r2SCAN with HSE06's shift gives amorphous Zn72Mg17Al11 oxide (remark: a learned potential made the glass) a RI at 633 nm of 1.929.